Calculated properties

| Formula | Symmetry | Case | Theory | WF [eV] |
|---|---|---|---|---|
| Pt₂ZnAl intermetallic | #123 | (103) surface plane | r²SCAN+rVV10 | 4.7 |
| Cs2AuH2 | I4/mmm | (111) surface | r²SCAN+rVV10 | 1.9 |
| NbMoSe (niobium molybdenum selenide) | #129 | (001) surface plane | rev-vdW-DF2 | 4.2 |
| ThRu₂Be₂ intermetallic | #70 | (111) surface plane | r2SCAN meta-GGA | 3.5 |